Computed values

BeCu2S2 (C222, No. 21) was studied in HSE06, where its enthalpy of formation equals -0.46 eV/atom. Within r2SCAN, Li3FeF6 (R-3) is found to have an atomic volume of 10.3 Å³ per atom. Within rev-vdW-DF2, GeAsF7 (P1, No. 1) is found to have a theoretical band gap of 4.33 eV. Within r2SCANh, Lu2SeF4 (P42/mnm) is found to have a theoretical band gap of 4.27 eV. ScFeO3 (R-3, No. 148) was studied in r2SCAN+U, where its total magnetic moment per atom equals 0.00 μ_B/atom. lithium gallium selenide (P3_121, No. 152) was studied in rev-vdW-DF2, where its enthalpy of formation equals -0.83 eV/atom. Within HSE06, TlBiSe2 (R-3m) is found to have a theoretical band gap of 0.65 eV. Within r2SCAN, MgK2C4 (P4_2/nnm, No. 134) is found to have an enthalpy of formation of 0.19 eV/atom. Within r2SCAN+U, Sr2NiMnO6 (Fm-3m) is found to have a maximum local moment m_max of 2.83 μ_B, a spontaneous magnetization of 0.31 T, an absolute spin polarisation at the Fermi level of 99 % and a magnetic energy difference ΔE = E_other − E_FM (lowest-energy other order) of 62.8 meV per magnetic atom. Within r2SCAN, ZrBeB (P-6m2) is found to have an enthalpy of formation of -0.63 eV/atom. Within PBE, LuSF (P2_13, No. 198) is found to have a crystal density of 6.83 g/cm^3, a ΔE vs. competing phases of 41 meV per atom and an atomization energy per atom of 5.67 eV/atom. In experiments on LuSF (hexagonal β, P63/mmc), the density is 6.73 g/cm³ (X-ray density). Within PBE, Ca3PN (Pm-3m, No. 221) is found to have a total magnetic moment per atom of 0.00 μ_B/atom.